First-principles data

We ran HISS on a C vacancy near the interface of SiO2 on 4H-SiC(11-20) (3.8 Å inside the 4H-SiC as measured from interface 1, site with 4 bonds to Si) (remark: one site in one model; shallow levels aren't counted) and found that its stable charge state at the VBM of 4H-SiC is 2 e and its defect charge state with the Fermi level at the conduction band edge of 4H-SiC is -2 e.